Computed values

Formula & Symmetry & Method & Result \\
\hline
Mn3NbP4O16 & P1, #1 & r2SCAN+U & C44 35.4 GPa; C55 34.4 GPa; C66 22.5 GPa; C14 -0.9 GPa; C15 1.5 GPa; C16 -0.7 GPa \\
Zr2ThF12 & C2/m, #12 & r²SCAN & C46 -7.1 GPa \\
PtCu2Y2SrBa2O10 & C2/m, #12 & r²SCAN & C44 42.8 GPa; C55 62.2 GPa; C66 41.2 GPa; C15 -29.2 GPa; C25 4.1 GPa; C35 0.4 GPa \\
Ni7Ti3As4 & C2/m, #12 & r²SCAN & C44 79.7 GPa; C55 67.8 GPa; C66 75.7 GPa; C15 -13.4 GPa; C25 -5.3 GPa; C35 7.4 GPa \\
lithium hexafluorogallate & Pna21, #33 & r²SCAN & C44 40.4 GPa; C55 28.6 GPa; C66 33.0 GPa \\
AlCu & Cmcm, #63 & r²SCAN & C44 84.0 GPa; C55 43.2 GPa; C66 8.3 GPa \\
C6H10O5 & C2, #5 & r2SCAN+rVV10 & C44 7.2 GPa; C55 2.8 GPa; C66 9.8 GPa; C15 -0.2 GPa; C25 -0.7 GPa; C35 -5.3 GPa \\
Zr6C5 & C2/m, #12 & r²SCAN & C46 9.3 GPa \\